Crystal; Space group; Theory; Remark; Result
half-Heusler SnPtHf; -; r²SCAN; signs depend on the cell's orientation; piezoelectric stress coefficient (e14) 0.00 C/m²
Be2GeSiAs4; I-4; r²SCAN; signs depend on the cell's orientation; "piezoelectric stress coefficient (e14) -0.16 C/m²; piezoelectric stress coefficient (e15) 0.00 C/m²; piezoelectric stress coefficient (e31) -0.02 C/m²; piezoelectric stress coefficient (e36) -0.15 C/m²"
CaB2C6; Fmm2; r²SCAN; signs depend on the cell's orientation; "piezoelectric stress coefficient (e15) -0.71 C/m²; piezoelectric stress coefficient (e24) -0.01 C/m²; piezoelectric stress coefficient (e31) -0.71 C/m²; piezoelectric stress coefficient (e32) 0.16 C/m²; piezoelectric stress coefficient (e33) 1.03 C/m²"
melilite-type ZnCa2Si2O7; -; r²SCAN; signs depend on the cell's orientation; "piezoelectric stress coefficient (e14) 0.15 C/m²; piezoelectric stress coefficient (e36) -0.11 C/m²"
C16H14K2N6O5; C2; r²SCAN+rVV10 and r²SCAN; signs depend on the cell's orientation; "piezoelectric stress coefficient (e14) -0.04 C/m²; piezoelectric stress coefficient (e16) 0.03 C/m²; piezoelectric stress coefficient (e21) -0.03 C/m²; piezoelectric stress coefficient (e22) -0.05 C/m²; piezoelectric stress coefficient (e23) 0.06 C/m²; piezoelectric stress coefficient (e25) 0.04 C/m²"
AlIn7Sb8; F-43m; r²SCAN+rVV10 and r²SCAN; signs depend on the cell's orientation; piezoelectric stress coefficient (e14) 0.13 C/m²
Ag2SrGeSeS3; P1; r²SCAN; signs depend on the cell's orientation; "piezoelectric stress coefficient (e31) -0.10 C/m²; piezoelectric stress coefficient (e32) -0.01 C/m²; piezoelectric stress coefficient (e33) 0.36 C/m²; piezoelectric stress coefficient (e34) 0.08 C/m²; piezoelectric stress coefficient (e35) -0.01 C/m²; piezoelectric stress coefficient (e36) -0.12 C/m²"
InZn3CuS5; P1; r²SCAN; signs depend on the cell's orientation; "piezoelectric stress coefficient (e31) 0.00 C/m²; piezoelectric stress coefficient (e32) 0.00 C/m²; piezoelectric stress coefficient (e33) -0.01 C/m²; piezoelectric stress coefficient (e34) 0.00 C/m²; piezoelectric stress coefficient (e35) -0.12 C/m²; piezoelectric stress coefficient (e36) 0.00 C/m²"
HgAg2GeS4; I-42m; r²SCAN; signs depend on the cell's orientation; "piezoelectric stress coefficient (e14) -0.40 C/m²; piezoelectric stress coefficient (e36) -0.17 C/m²"
AuLa3SiSe7; P6_3; r²SCAN+rVV10 and r²SCAN; signs depend on the cell's orientation; "piezoelectric stress coefficient (e14) -0.06 C/m²; piezoelectric stress coefficient (e15) -0.23 C/m²; piezoelectric stress coefficient (e31) -0.39 C/m²; piezoelectric stress coefficient (e33) 0.37 C/m²"
CuBi5S8; C2; r²SCAN; signs depend on the cell's orientation; "piezoelectric stress coefficient (e14) -0.03 C/m²; piezoelectric stress coefficient (e16) 0.34 C/m²; piezoelectric stress coefficient (e21) 0.58 C/m²; piezoelectric stress coefficient (e22) 3.69 C/m²; piezoelectric stress coefficient (e23) 1.54 C/m²; piezoelectric stress coefficient (e25) -0.03 C/m²"
Al2CaO4; P2_1; r²SCAN; signs depend on the cell's orientation; "piezoelectric stress coefficient (e14) -0.06 C/m²; piezoelectric stress coefficient (e16) -0.18 C/m²; piezoelectric stress coefficient (e21) -0.14 C/m²; piezoelectric stress coefficient (e22) -0.95 C/m²; piezoelectric stress coefficient (e23) -0.22 C/m²; piezoelectric stress coefficient (e25) 0.08 C/m²"
BiGdO3; Cm; r²SCAN and HSE06; signs depend on the cell's orientation; "piezoelectric stress coefficient (e31) -0.51 C/m²; piezoelectric stress coefficient (e32) -0.35 C/m²; piezoelectric stress coefficient (e33) 1.54 C/m²; piezoelectric stress coefficient (e35) -0.16 C/m²"
FeAg3F8; P1; PBEsol+U; signs depend on the cell's orientation; "piezoelectric stress coefficient (e11) -0.01 C/m²; piezoelectric stress coefficient (e12) 0.02 C/m²; piezoelectric stress coefficient (e13) -0.01 C/m²; piezoelectric stress coefficient (e14) -0.01 C/m²; piezoelectric stress coefficient (e15) 0.00 C/m²; piezoelectric stress coefficient (e16) 0.02 C/m²"
BOS; P1; r²SCAN+rVV10 and r²SCAN; signs depend on the cell's orientation; "piezoelectric stress coefficient (e11) 0.05 C/m²; piezoelectric stress coefficient (e12) 0.01 C/m²; piezoelectric stress coefficient (e13) -0.01 C/m²; piezoelectric stress coefficient (e14) 0.00 C/m²; piezoelectric stress coefficient (e15) 0.06 C/m²; piezoelectric stress coefficient (e16) -0.03 C/m²"
AlGaZnTeSe3; P1; r²SCAN+rVV10 and r²SCAN; signs depend on the cell's orientation; "piezoelectric stress coefficient (e21) -0.01 C/m²; piezoelectric stress coefficient (e22) -0.02 C/m²; piezoelectric stress coefficient (e23) 0.01 C/m²; piezoelectric stress coefficient (e24) 0.00 C/m²; piezoelectric stress coefficient (e25) 0.07 C/m²; piezoelectric stress coefficient (e26) -0.01 C/m²"
SnCu2BaSe4; Ama2; r²SCAN+rVV10 and r²SCAN; signs depend on the cell's orientation; "piezoelectric stress coefficient (e15) -0.05 C/m²; piezoelectric stress coefficient (e24) -0.04 C/m²; piezoelectric stress coefficient (e31) 0.07 C/m²; piezoelectric stress coefficient (e32) -0.34 C/m²; piezoelectric stress coefficient (e33) -0.02 C/m²"
AgNO3; R3c; r²SCAN; signs depend on the cell's orientation; "piezoelectric stress coefficient (e15) 0.23 C/m²; piezoelectric stress coefficient (e22) -0.18 C/m²; piezoelectric stress coefficient (e31) -0.43 C/m²; piezoelectric stress coefficient (e33) -0.69 C/m²"
Al2Mg2BaN4; Cm; r²SCAN; signs depend on the cell's orientation; "piezoelectric stress coefficient (e31) -0.14 C/m²; piezoelectric stress coefficient (e32) -0.04 C/m²; piezoelectric stress coefficient (e33) -0.02 C/m²; piezoelectric stress coefficient (e35) -0.15 C/m²"
Sr2Si5N8; Pmn2_1; r²SCAN; signs depend on the cell's orientation; "piezoelectric stress coefficient (e15) 0.15 C/m²; piezoelectric stress coefficient (e24) 0.11 C/m²; piezoelectric stress coefficient (e31) 0.07 C/m²; piezoelectric stress coefficient (e32) -0.05 C/m²; piezoelectric stress coefficient (e33) -0.04 C/m²"
InScMnF6; P312; r²SCAN+U and HSE06; signs depend on the cell's orientation; "piezoelectric stress coefficient (e14) -0.05 C/m²; piezoelectric stress coefficient (e22) 0.17 C/m²"
Nb2Co2AlSb; I-42d; r²SCAN; signs depend on the cell's orientation; "piezoelectric stress coefficient (e14) 0.97 C/m²; piezoelectric stress coefficient (e36) 0.94 C/m²"
Ga2Li2GeS6; Fdd2; r²SCAN; signs depend on the cell's orientation; "piezoelectric stress coefficient (e15) 0.11 C/m²; piezoelectric stress coefficient (e24) -0.25 C/m²; piezoelectric stress coefficient (e31) 0.08 C/m²; piezoelectric stress coefficient (e32) -0.07 C/m²; piezoelectric stress coefficient (e33) 0.06 C/m²"
Ba5P2O2; Ima2; r²SCAN+rVV10 and r²SCAN; signs depend on the cell's orientation; "piezoelectric stress coefficient (e15) -0.07 C/m²; piezoelectric stress coefficient (e24) -0.12 C/m²; piezoelectric stress coefficient (e31) -0.53 C/m²; piezoelectric stress coefficient (e32) -0.20 C/m²; piezoelectric stress coefficient (e33) 0.87 C/m²"